Simulation summary

r²SCAN+U gives the (013) surface of orthorhombic BaNd2CoO5 in Immm (terminated by O over O and Nd, from the bulk band edges) (remark: 4f levels left out) a CBM depth below vacuum of 1.76 eV.
HSE06 gives the (100) surface of tetragonal Cd4BeS5 in I-4 (terminated by S over Cd and Cd, from the bulk band edges) a CBM depth below vacuum of 5.17 eV.
r2SCAN gives the (10-12) surface of hexagonal LiTaO2 in P63/mmc (terminated by O over Ta, from the bulk band edges) a CBM depth below vacuum of 2.36 eV.
HSE06 predicts that the (010) surface of HgGeSe in Pmn21 (ending in Ge over Se, from the bulk band edges) has a CBM depth below vacuum of 4.34 eV.
r2SCAN gives the (01-12) surface of rhombohedral SrHf4(AsO4)6 in R-3 (terminated by As over O, from the bulk band edges) a CBM depth below vacuum of 2.84 eV.
HSE06 predicts that the (110) surface of Mg2TaN3 in Cmc21 (ending in MgN over MgTaN, from the bulk band edges) has a CBM depth below vacuum of 1.39 eV.
HSE06 gives the (001) surface of La4Cu3MoO12 in P21/m (ending in O over La2MoO5, from the bulk band edges) a CBM depth below vacuum of 3.50 eV.
r2SCAN gives the (10-1) surface of monoclinic YAgSn2S4 in P2/m (terminated by a half layer of AgSn over S, from the bulk band edges) a CBM depth below vacuum of 3.95 eV.